First-principles data

1. amorphous Al–O (40 at.% Al and 60 at.% O), substitutional Ce impurity at the Al site: HSE06 (remark: this method missed its lab check; a learned potential made the glass; only 2 of 6 sites gave a value) trap level σ over sites (vertical transition -1 → 0, energies from E_v) 0.99 eV
2. amorphous Fe0.77P0.23: r2SCAN (remark: a learned potential made the glass) specific heat capacity in the harmonic approximation at 500 K 0.478 kJ/(kg K), specific heat capacity in the harmonic approximation at 600 K 0.484 kJ/(kg K)